Computed values

A surface Rh atom (bonded to 9 Rh, and to O of the adsorbate; level with the adsorbate-free surface's top heavy atom) beside intact adsorbed dicobalt hexacarbonyl tert-butylacetylene on bare (111)-oriented rhodium surface (coverage = 1.01/nm2) was studied in r2SCAN ΔSCF on r2SCAN+rVV10 geometries (remark: its lab check passed, but had no case like this; at best metastable, as a reacted form is lower), where its core-level Rh 3d5/2 binding energy (from the Fermi level, calibrated to one measured line) equals 306.86 eV, its core-level Rh 3d5/2 binding-energy shift (relative to the substrate's own line) equals -0.36 eV, its initial-state part of the Rh 3d5/2 shift (relative to the substrate's own line) equals -0.41 eV and its final-state (screening) part of the Rh 3d5/2 shift (relative to the substrate's own line) equals 0.05 eV.